[DFT (r2SCAN)] PdAu (R-3m, No. 166): formation energy = -0.1 eV atom⁻¹
[DFT (PBEsol)] Cd3Be2S3Te2 (I-4m2, No. 119): formation energy = -0.5 eV atom⁻¹
[DFT (PBEsol)] In3Ga2PSb4 (Imm2, No. 44): formation energy = -0.1 eV atom⁻¹
[DFT (r2SCAN)] MnAg3 (Pm-3m, No. 221) (remark: not the ground state): formation energy = 0.1 eV atom⁻¹
[DFT-LDA] Ta2Co6B (Fm-3m, No. 225), spins ferromagnetic (remark: doubtful): formation energy = -0.4 eV atom⁻¹
[DFT-LDA] Ta4TiC5 (R-3m, No. 166) (remark: doubtful: it includes the strain energy of another functional's geometry): formation energy = -0.8 eV atom⁻¹
[r²SCAN-L] V4Ru4Zn3Cu (I4mm, No. 107) (remark: doubtful: it includes the strain energy of another functional's geometry): formation energy = -0.2 eV atom⁻¹
[OFR2] In8N3As4P (P3m1, No. 156) (remark: doubtful: it includes the strain energy of another functional's geometry): formation energy = -0.1 eV atom⁻¹
[MACE-MPA-0 (machine-learned potential)] Ir8Si (I4/mmm, No. 139): formation energy = 0.0 eV atom⁻¹
[DFT (PBEsol)] Pu4CeCo3 (I4/mcm, No. 140) (remark: doubtful): formation energy = -0.1 eV atom⁻¹
[AM05] Ru4SiGe (Pmn21, No. 31) (remark: doubtful: it includes the strain energy of another functional's geometry): formation energy = -0.3 eV atom⁻¹
[MACE-MPA-0 (machine-learned potential)] SnInO4 (I-4m2): formation energy = -1.4 eV atom⁻¹
[SOGGA] RhNi5Cu4 (P4/mmm, No. 123): formation energy = 0.1 eV atom⁻¹
[TM] MnSn6 (Cmcm, No. 63) (remark: doubtful: it includes the strain energy of another functional's geometry): formation energy = 0.0 eV atom⁻¹
[DFT (PBEsol)] Li5Ge (R32, No. 155): formation energy = -0.2 eV atom⁻¹
[hybrid DFT (HSE06)] LiAgCrO4 (I-4, No. 82): formation energy = -1.4 eV atom⁻¹
[MACE-MPA-0 (machine-learned potential)] PtRh3Al4 (Im-3m, No. 229): formation energy = -1.1 eV atom⁻¹
[SevenNet-l3i5 (machine-learned potential)] PtCo2PdNi4 (P-4m2): formation energy = 0.0 eV atom⁻¹
[hybrid DFT (HSE06)] BaSrHfS4 (Cmcm): formation energy = -2.1 eV atom⁻¹
[rVV10] ZnSnN2 (P21/c) (remark: doubtful: it includes the strain energy of another functional's geometry): formation energy = 0.1 eV atom⁻¹
[DFT-LDA] PbZnSe2 (I-42d) (remark: doubtful: it includes the strain energy of another functional's geometry): formation energy = -0.4 eV atom⁻¹
[hybrid DFT (HSE06)] TaW2Sn (Ama2, No. 40) (remark: doubtful: it includes the strain energy of another functional's geometry): formation energy = 0.1 eV atom⁻¹
[DFT-LDA] BaCa3O4 (Cmmm, No. 65) (remark: doubtful: it includes the strain energy of another functional's geometry): formation energy = -3.1 eV atom⁻¹
[BEEF-vdW] FeNi2 (P-3m1, No. 164): formation energy = 0.0 eV atom⁻¹
[PET-MAD-S 1.6 (machine-learned potential)] Na2LaYS4 (I-4m2, No. 119): formation energy = -2.2 eV atom⁻¹
[DFT (PBEsol)] Mn2Ru5Co (P3m1, No. 156): formation energy = 0.0 eV atom⁻¹
[mBEEF] C10H6In2F4N4 (C2/m, No. 12) (remark: doubtful: it includes the strain energy of another functional's geometry): formation energy = -0.3 eV atom⁻¹
[MACE-MPA-0 (machine-learned potential)] calcium dioxide (I4/mmm, No. 139): formation energy = -2.1 eV atom⁻¹ [measured: formation enthalpy = -659.4 kJ/mol (298 K)]
[DFT-LDA] CrTa4NbB6 (P2/m, No. 10) (remark: doubtful: it includes the strain energy of another functional's geometry): formation energy = -0.5 eV atom⁻¹
[OFR2] VCrRh10 (Imm2) (remark: doubtful: it includes the strain energy of another functional's geometry): formation energy = -0.1 eV atom⁻¹
[DFT (PBEsol)] TaNi6Cd (P4/mmm): formation energy = -0.2 eV atom⁻¹
[WC] CsCdGaP2 (C2/m, No. 12) (remark: doubtful: it includes the strain energy of another functional's geometry): formation energy = -0.3 eV atom⁻¹